Calculated properties

| formula | space group | case | theory | remark | result |
|---|---|---|---|---|---|
| Hf2ZrN | Cmmm | - | PBEsol | without LO-TO splitting | highest zone-center phonon frequency 633 cm-1 |
| Hf4SnS3Se7 | P3m1 | under uniaxial strain of -0.8% in the [1-100] direction | r²SCAN+D3(BJ) | - | volume 24 Å³/atom |
| HgMgSe2 | Cmc21 | in the CdMgSe2 lattice | PBEsol | doubtful | hole mass (harmonic mean over directions) 0.528 m_e |
| CoAg2PdIn2 | P3m1 | - | PET-OMat-S (machine-learned potential) | - | volume 17 Å³/atom |